Calculated properties

| crystal | case | theory | remark | tungsten 4f7/2 core-electron binding energy shift (ΔCEBE) from W bonded to 6 F in gaseous WF₆ [eV] | final-state contribution to the W 4f7/2 core-level shift relative to W bonded to 6 F in gas-phase WF₆ [eV] |
|---|---|---|---|---|---|
| HfO₂(1̄11) (monoclinic, clean surface) | W atom (in F5W; bonded to 5 F, and to 2 O of the surface) of the adsorbed product of the step WF6 → WF5* + F*, adsorption density 0.76 nm⁻² | r2SCAN ΔSCF on r2SCAN+rVV10 geometries | not checked against measurements; the product may have lower forms; less sure, as electrons probably drifted into a level that the hole pulls down; less sure for a transition metal in a compound | -3.43 | -2.24 |